[RPBE ΔSCF on r2SCAN+rVV10 geometries] bare Ta(110) surface, Ru atom (in C5H5Ru; bonded to 5 C, and to 4 Ta of the surface) of the adsorbed product of the step RuCp2 → Ru(C5H5)* + C5H5*, surface coverage 0.81 nm⁻² (remark: its lab check passed, but had no case like this; its calibration, in a metal, may not carry over; the product may have lower forms; less sure for a transition metal in a compound): Ru 3d5/2 binding energy (referenced to the Fermi level, calibrated to one measured line) = 279.50 eV